{"formula": "Na2O", "sg": "Fm-3m", "xc": "DFT (PBEsol)", "calculated bandgap [eV]": 2.0}
{"formula": "GaTe", "case": "sheet, two layers, turned 180°, Te over Ga", "xc": "PBE+D3(BJ)", "E_vac − E_CBM [eV]": 4.1}